Formula	System	Method	Remark	Result
O vacancy near the interface of SiO$_{2}$ on Si$_{0.5}$Ge$_{0.5}$(001) at the in-plane lattice constant of Si	0.7 Å into the amorphous SiO2 from interface 2, at a site bonded to 2 Si	HSE06	one site in one model; the carrier is trapped on other atoms nearby; this method missed its lab check	isotropic hyperfine coupling constant A$_{iso}$ of the 73Ge nucleus with the most spin density, charge state -1 -74.2 MHz
Mn in fcc Rh at the Σ = 11 symmetric tilt boundary, GB plane (113), rotation axis [1$\bar{1}$0]	substituting for Rh 2.3 Å from the boundary plane, one solute atom per 0.84 nm²	r2SCAN	this method missed its lab check	segregation energy ΔE$_{seg}$ from a bulk Rh substitutional site (negative if bound) 0.01 eV
the aqueous reaction HOOCCOOH + Si(OH)3(OAl(OH)2(H2O)) → Al(OH)2(OC(O)(C(O)(OH)))(H2O) + Si(OH)4	undissociated molecules at 1 mol/L in pure water, no explicit solvent	ωB97M-V/SMD//B3LYP-D4	checked against only a few measurements	free-energy change ΔG from reactants to products at 25 °C -4.9 kJ/mol; change in electronic energy on reaction -0.4 kJ/mol
clean Ru(0001)	reaction Hf(MeCp)2Me(OMe) → Hf(MeCp)2(OMe)* + Me* (Hf(MeCp)2Me(OMe) = methoxo(methyl)bis(methylcyclopentadienyl)hafnium) at a full inhibitor layer of (dimethylamino)trimethylsilane (bound by SiMe3(NMe2) → SiC5H14N* + ½ H2; 1.9 per nm²), 1.57 nm² cell	r2SCAN+rVV10	not checked against measurements; a product has no bond to the surface, and might desorb; the inhibitors move aside, over an unknown barrier	ΔE$_{rxn}$ (separated reactants → adsorbed products) 0.15 eV
B at the symmetric Σ9 (114)[1$\bar{1}$0] tilt GB in Mo (bcc)	1.19 solute atoms per nm²	r2SCAN	this method missed its lab check	E$_{seg}$ at the most stable site (reference: most stable site in bulk Mo, negative = bound) -3.45 eV
single W-for-Ni substitution 3.8 Å under the terminating Si plane of NiSi$_{2}$(111)	-	rev-vdW-DF2	this method missed its lab check on pure metals	substitution energy of W for Ni relative to solid W and ferromagnetic bulk Ni 2.36 eV
am-InGaZnO$_{4}$	O atom (bonded to 1 In, 1 Ga and 1 Zn at 1.81 to 2.08 Å), defect-free, quenched sample 6	r2SCAN with semicore states	such values missed their lab check; a learned potential made the glass	oxygen-17 quadrupolar coupling C_Q -3.15 MHz
In-Ga-Zn oxide (amorphous, 5:1:6 metal atomic ratio)	Zn atom (bonded to 4 O at 1.97 to 2.00 Å), defect-free, quenched sample 3	r2SCAN with semicore states	such values missed their lab check; a learned potential made the glass	⁶⁷Zn quadrupole coupling constant (C_Q) 11.6 MHz